First-principles data

crystal, space group, system, functional, result
Pb3ZrTi2O9, P4mm, -, hybrid DFT (HSE06), calculated minimum vertical band gap 3.341 eV
VSSe, -, sheet, WC, workfunction 5.18 eV